Simulation summary

| compound | space group | theory | N(E) within ~0.2 eV of EF [states/eV per atom] | average Fermi velocity [10⁵ m/s] |
|---|---|---|---|---|
| PbTe2Zn | R-3m | RPBE | 0.159 | 5.556 |